We ran r2SCAN on an O atom (bonded to 4 In; 3.61 Å from the defect) at an O vacancy holding one H (charge +1; as H on metal; the missing O was bonded to 3 In; nearest metals In at 2.1 Å, In at 2.3 Å, In at 2.5 Å, In at 3.1 Å and In at 3.2 Å) in amorphous In-Ga-Zn oxide (In:Ga:Zn = 4:1:1) (remark: not checked against measurements; a learned potential made the glass; without the cell's charged background, about 0.2 eV higher per unit of positive charge; with the core hole its sign may differ) and found that its O 1s binding energy shift in the initial-state approximation, relative to the O mean in the pristine film is -0.10 eV and its ΔEB(O 1s, initial state) with respect to the same site in the defect-free cell is 0.03 eV.